Simulation summary

* beta-Si3N4 (0001) (clean surface), Sn atom (bonded to 4 N, and to N of the surface) of intact adsorbed Sn(NMe2)4, adsorbed at a surface density of 0.67 × 10¹⁴ per cm²: r2SCAN ΔSCF on r2SCAN+rVV10 geometries (remark: not checked against measurements; the surface is metastable, as it has a lower form) initial-state part of the Sn 3d5/2 shift (relative to Sn bonded to 4 N in gaseous Sn(NMe2)4) 2.43 eV